bare molybdenum(110), reaction Mo(NtBu)2(NMe2)2 → Mo(NtBu)2(NMe2)* + NMe2* (Mo(NtBu)2(NMe2)2 = bis(tert-butylimido)bis(dimethylamido)molybdenum) at a full inhibitor layer of trimethoxy(propyl)silane (bound by Si(nPr)(OMe)3 → SiC5H13O2* + CH2O* + ½ H2; 2.0 per nm²), less one molecule per cell,, supercell area 1.54 nm², p$_{gas}$ = 10 Pa by transition-state theory on rev-vdW-DF2//r2SCAN+rVV10 (remark: not checked against measurements; from a constrained structure, not a true saddle; the inhibitors move aside, over an unknown barrier; the top may be a constrained point on the way into the layer; with estimated vibrations) => log10 of the rate constant of the reaction from the adsorbed state in s⁻¹ (250 °C) -11.5
cubic AlP, interstitial Na (Na$_{i}$) by DD-RSH-CAM + a hydrogenic model with r2SCAN's band mass (remark: a lower state may be missing; this method missed its lab check) => transition level above valence band (+1/0) 2.44 eV, transition level below conduction band (+1/0) 0.05 eV
otherwise H-covered Ge(110), reaction Ga(CH3)3(g) → Ga(CH3)2* + CH3* (dissociative adsorption) at two bonded surface atoms (bare Ge and bare Ge), 1.36 nm² cell by r2SCAN+rVV10 => length of the new Ga-Ge bond in the product 2.45 Å, length of the new C-Ge bond in the product 1.97 Å
gaseous XeF2⁻, doublet, anion of: xenon difluoride by ωB97X-D3(BJ) => harmonic wavenumber (mode 1 of 4 in ascending order) 74 cm-1, harmonic wavenumber (mode 2 of 4 in ascending order) 76 cm-1, harmonic wavenumber (mode 3 of 4 in ascending order) 265 cm-1, harmonic wavenumber (mode 4 of 4 in ascending order) 267 cm-1
amorphous InGaZnO$_{4}$, Ga atom (bonded to 4 O; 2.92 Å from the defect) at an O vacancy holding one H (charge +1; as H on metal; the missing O was bonded to 1 In, 1 Ga and 1 Zn; nearest metals Zn at 1.9 Å, Ga at 2.0 Å, In at 2.2 Å, Ga at 2.6 Å and Ga at 2.9 Å) by HSE06 on r2SCAN geometries (remark: such values missed their lab check; a learned potential made the glass) => quadrupole coupling C_Q of ⁷¹Ga -11.1 MHz
gaseous Ni(EtCp)2 by PBE0-D3(BJ) => shortest Ni-C distance (centre to ligand) 2.176 Å, longest Ni-C distance (centre to ligand) 2.189 Å, intrinsic atomic orbital charge on the central Ni 1.15 e, Bader charge on the central Ni 0.84 e
a single Si adatom on bare Si(100), with buckled dimers (p(2×2)) by PBEsol (remark: not checked against measurements) => adsorption energy from the free atom (negative if bound) -4.339 eV
H absorbed interstitially just under the Si-terminated NiSi$_{2}$(111) surface, least strongly bound atom of the H adlayer (9.8 nm⁻², 5 per cell), lowest-energy site at a depth of 2.58 to 5.16 Å, other adatoms remaining on the surface by BEEF-vdW on rescaled rev-vdW-DF2 geometries (remark: the same calculation in rev-vdW-DF2 missed its lab check on pure metals) => energy relative to H on the surface 1.49 eV
Ti2N (P42/mnm), Cu on N's site by r2SCAN (remark: not checked against measurements) => solution energy (against bulk Cu and N2) 7.23 eV
Ir(111) with a quarter monolayer of O adsorbed at fcc hollows in a (2×2) pattern, surface Ir atom (bonded to O and 9 Ir, and to Si of the adsorbate; 1.1 Å below the adsorbate-free surface's top heavy atom; one of 2 alike) beside reacted trisilylamine (split into H4NSi3 (on Ir and O) and 5 × H (on Ir)), coverage = 0.98/nm2 by r2SCAN+rVV10 (remark: other products may be lower) => bond length Ir-O 2.07 Å, shortest bond length Ir-Ir 2.66 Å, longest bond length Ir-Ir 2.85 Å, bond length Ir-Si (to the adsorbate) 2.41 Å
bare Cu(111), ordered monolayer of the alkyne C12H5F17 (R-C≡CH → RCC* + ½ H2, R = 1H,1H,2H,2H-perfluorodecyl), 3.64 molecules per nm², 2 per cell by r2SCAN+rVV10 on rev-vdW-DF2 geometries (remark: not checked against measurements) => reaction energy per molecule (from the uncoated surface and the gas, negative if favourable) -1.83 eV, work function of the uncoated surface 4.93 eV
Ru(CO)$_{4}$⁺ formation from gas-phase RuH(CO)$_{4}$ (e⁻ + RuH(CO)$_{4}$ → Ru(CO)$_{4}$⁺ + H + 2e⁻) by B2GP-PLYP-D3(BJ)//ωB97X-D3(BJ) (remark: not checked against measurements) => thermochemical threshold energy at 0 K 9.91 eV